DFT results

We ran MS2 on Cs2MgGe (space group Cmcm) (remark: doubtful: it includes the strain energy of another functional's geometry) and found that its formation energy is -0.06 eV/atom.

We ran mBEEF on ScRh2PtB (space group P4/mmm) (remark: doubtful: it includes the strain energy of another functional's geometry) and found that its formation energy is -0.89 eV/atom.

When cubic LiNa2F4 (space group Fd-3m) is calculated with r2SCAN meta-GGA, the formation energy is -2.46 eV/atom.

When SnW2O8 (space group P-3m1) is calculated with r2SCAN+D3(BJ), the formation energy is -2.10 eV/atom.

We ran DFT (PBEsol) on tetragonal Ni12AlAs3 (space group P4/mmm) and found that its formation energy is -0.28 eV/atom.

When tetragonal MgBeSi2P4 (space group I-4) is calculated with MS0, the formation energy is -0.45 eV/atom.

When Ca2MgZnN (space group P4/mmm) is calculated with HSE06 hybrid DFT, the formation energy is -0.40 eV/atom.

When rhombohedral Sc4Ir3 (space group R-3m) is calculated with r2SCAN meta-GGA, the formation energy is -1.01 eV/atom.

When tetragonal TiPt9Cu2 (space group I4/mmm) (I4/mmm order with 56% unlike pairs) is calculated with BEEF-vdW (remark: doubtful: it includes the strain energy of another functional's geometry), the formation energy is -0.34 eV/atom.

When rhombohedral KScC2O6 (space group R-3) is calculated with DFT (PBEsol), the formation energy is -2.20 eV/atom.

We ran r2SCAN meta-GGA on monoclinic MgCuGaTe3 (space group Cm) and found that its formation energy is -0.55 eV/atom.

When trigonal CdMg2ZnS4 (space group P3m1) is calculated with HSE06 hybrid DFT, the formation energy is -1.18 eV/atom.

When trigonal PbZnS2O8 (space group P-3) is calculated with MACE-MPA-0 (machine-learned potential), the formation energy is -1.58 eV/atom.

We ran MS-PBEl on trigonal Ni2Cu4Al9 (space group P-3m1) (remark: doubtful: it includes the strain energy of another functional's geometry) and found that its formation energy is -0.37 eV/atom.

We ran TM on tetragonal Sr3In2O6 (space group I4/mmm) and found that its formation energy is -2.31 eV/atom.

When MnFeCo4Ga2 (space group R3m) (R3m order with 75% unlike pairs) is calculated with DFT (PBEsol), the formation energy is -0.22 eV/atom.